First-principles data

We ran PBEsol on W self-diffusion along the coincidence interface of W(110) with Al-terminated α-Al2O3(0001) (domain-matched at 11:4 surface unit cells, 7.1° twist, Al₂O₃ carrying strains of 3% and -3.4%) (remark: the same calculation in r2SCAN missed its lab check; an idealized interface; the cell's two interfaces act on each other across the thin layer) and found that its formation energy of the W vacancy is 1.44 eV.